{"formula": "LaY2Ni2", "sg": "C2/c", "xc": "r²SCAN", "D(EF) [per eV per atom]": 0.75}
{"formula": "Y6N5", "sg": "C2/m", "xc": "r²SCAN", "D(EF) [per eV per atom]": 0.19}
{"formula": "Hf3Rh4Zn", "sg": "P4/mmm", "xc": "r²SCAN", "D(EF) [per eV per atom]": 0.61}
{"formula": "SrNi2In", "sg": "R-3m", "xc": "r²SCAN", "D(EF) [per eV per atom]": 0.67}
{"formula": "Y3Fe3Bi", "sg": "P6_3/m", "xc": "r²SCAN", "D(EF) [per eV per atom]": 0.63}
{"formula": "Hf2CP", "sg": "R-3m", "xc": "r²SCAN", "D(EF) [per eV per atom]": 0.29}
{"formula": "HfCuSn2", "sg": "P4/nmm", "xc": "r²SCAN", "D(EF) [per eV per atom]": 0.47}
{"formula": "ZrTiGe2Sb2", "sg": "P4mm", "xc": "r²SCAN", "D(EF) [per eV per atom]": 0.37}
{"formula": "YSc2Ir9", "sg": "R-3m", "xc": "r²SCAN", "D(EF) [per eV per atom]": 1.06}
{"formula": "Ba3Pd4Zn4", "sg": "I-43m", "xc": "r²SCAN", "D(EF) [per eV per atom]": 0.62}
{"formula": "Fe3Zn13", "sg": "Amm2", "xc": "r²SCAN", "D(EF) [per eV per atom]": 0.36}
{"formula": "LaMg4Si2", "sg": "P42/mnm", "xc": "r²SCAN", "D(EF) [per eV per atom]": 0.33}
{"formula": "MgRhAuZn", "sg": "F-43m", "xc": "r²SCAN", "D(EF) [per eV per atom]": 0.54}
{"formula": "Sc2RuAu", "sg": "P4/mmm", "xc": "r²SCAN", "D(EF) [per eV per atom]": 0.51}
{"formula": "Ba2Au5Sb3", "sg": "Ibam", "xc": "r2SCAN+rVV10", "D(EF) [per eV per atom]": 0.34}
{"formula": "Sc5HfP6", "sg": "C2/m", "xc": "r²SCAN", "D(EF) [per eV per atom]": 0.17}
{"formula": "La5Si2As", "sg": "I4/mcm", "xc": "r²SCAN", "D(EF) [per eV per atom]": 0.67}
{"formula": "TiIr3B4", "sg": "P63/m", "xc": "r²SCAN", "D(EF) [per eV per atom]": 0.41}
{"formula": "YPdZn4", "sg": "F-43m", "xc": "r²SCAN", "D(EF) [per eV per atom]": 0.65}
{"formula": "Co5CuGa6", "sg": "P2/m", "xc": "r²SCAN", "D(EF) [per eV per atom]": 0.31}
{"formula": "Sc4PdAl12", "sg": "Im-3m", "xc": "r²SCAN", "D(EF) [per eV per atom]": 0.26}
{"formula": "Ba2IrPtGe", "sg": "P4/nmm", "xc": "r²SCAN", "D(EF) [per eV per atom]": 0.29}
{"formula": "CaSi2", "sg": "P6_3mc", "xc": "r²SCAN", "D(EF) [per eV per atom]": 0.12}
{"formula": "La4AgSe2S", "sg": "P2/m", "xc": "r2SCAN+rVV10", "D(EF) [per eV per atom]": 0.76}
{"formula": "TaWMoCr", "sg": "F-43m", "xc": "r²SCAN", "D(EF) [per eV per atom]": 0.54}
{"formula": "Sr4CaMg5", "sg": "P4/mmm", "xc": "r²SCAN", "D(EF) [per eV per atom]": 0.85}
{"formula": "Ca6Ag5Zn", "sg": "Cmmm", "xc": "r²SCAN", "D(EF) [per eV per atom]": 0.78}
{"formula": "La2Au3Sn6", "sg": "Cmcm", "xc": "r²SCAN", "D(EF) [per eV per atom]": 0.39}
{"formula": "YPd4Pt", "sg": "C2/m", "xc": "r²SCAN", "D(EF) [per eV per atom]": 0.41}
{"formula": "Ag6InGa", "sg": "P4/mmm", "xc": "r²SCAN", "D(EF) [per eV per atom]": 0.28}
{"formula": "Sc2Ni3", "sg": "Immm", "xc": "r²SCAN", "D(EF) [per eV per atom]": 1.08}
{"formula": "La2Rh3GaGe4", "sg": "P-4m2", "xc": "r²SCAN", "D(EF) [per eV per atom]": 0.53}